β-Si3N4(10-10) covered with NH2 (4.5 nm⁻²) and NH (4.5 nm⁻²), recoil ejection of N from the surface, individual trajectory of nitrogen recoiling perpendicularly outward from 2.70 Å below the slab's highest atom, initial kinetic energy 17.59 eV, 3 N–Si bonds to the surface, 0 K, 1.32 nm² cell | r²SCAN molecular dynamics | greatest force pulling the N back: 10.86 eV/Å | rise of the N at the greatest force: 1.42 Å | angle of its flight from the normal (as the N comes clear): 35 degrees | kinetic energy of its lateral motion (as the N comes clear): 0.67 eV | kinetic energy of the slab (as the N comes clear): 1.49 eV | largest displacement in the slab (as the N comes clear): 2.15 Å
initially clean Cu(111) with 13.7 N atoms added per nm², recoil ejection of N from the surface, 6.271 eV primary knock-on atom N in the topmost position, 4 N–Cu bonds to the slab, directed along the normal toward vacuum, 0.66 nm² cell, 0 K, one simulation | r²SCAN molecular dynamics (remark: may be off, as the trajectory didn't conserve energy well) | greatest force pulling the N back: 3.88 eV/Å | rise of the N at the greatest force: 0.71 Å | angle of its flight from the normal (as the N comes clear): 25 degrees | kinetic energy of its lateral motion (as the N comes clear): 0.07 eV | kinetic energy of the slab (as the N comes clear): 0.49 eV | largest displacement in the slab (as the N comes clear): 0.46 Å
initially clean TiN(100) with 8.4 O atoms added per nm², recoil ejection of N from the surface, individual trajectory of nitrogen recoiling perpendicularly outward from 2.26 Å below the slab's highest atom, initial kinetic energy 10.14 eV, 3 N–Ti bonds to the surface, 0 K, 0.71 nm² cell | r²SCAN molecular dynamics | greatest force pulling the N back: 5.53 eV/Å | rise of the N at the greatest force: 1.24 Å | angle of its flight from the normal (as the N comes clear): 24 degrees | kinetic energy of its lateral motion (as the N comes clear): 0.10 eV | kinetic energy of the slab (as the N comes clear): 1.65 eV | largest displacement in the slab (as the N comes clear): 0.44 Å